Computed values

| Crystal | Space group | Case | Theory | Remark | Result |
|---|---|---|---|---|---|
| Ti2HfMoSi4 | Pmm2 | - | LDA | doubtful: it relaxed to a cell whose proportions differ from the given one's by over 8% | DOS near E_F (about ±0.2 eV) 0.636 states/eV per atom |
| Al2B3Sb5 | R3m | - | PBEsol | - | DOS near E_F (about ±0.2 eV) 0.102 states/eV per atom |
| WMo | Imma | -1.2% uniaxial strain along [010] | PBEsol | - | DOS near E_F (about ±0.2 eV) 0.523 states/eV per atom; ΔE vs. the undeformed cell 2.686 meV atom⁻¹; uniaxial tensile stress (negative in compression) -4.447 GPa |
| NbNiGe2Si2 | C2 | at 20 GPa | r2SCAN | - | DOS near E_F (about ±0.2 eV) 0.589 states/eV per atom |